Calculated properties

Ti2SnN in P63/mmc by DFT-PBEsol => enthalpy of formation -1.22 eV/atom
MoW3NiSi7 in Pmm2 by optPBE-vdW => enthalpy of formation 0.21 eV/atom
tetragonal Mo1 Ru8 in I4/mmm, tetragonal by MACE-MPA-0 (machine-learned potential) => enthalpy of formation 0.09 eV/atom
rhombohedral ordered Mg0.4Zn0.6S0.8Te0.2 in R3m, rhombohedral by DFT-r2SCAN => enthalpy of formation -1.05 eV/atom